{"compound": "CeEuAgTe₂Se", "space_group": "Cmcm", "method": "r2SCAN+rVV10", "calculated band gap [eV]": 0.34}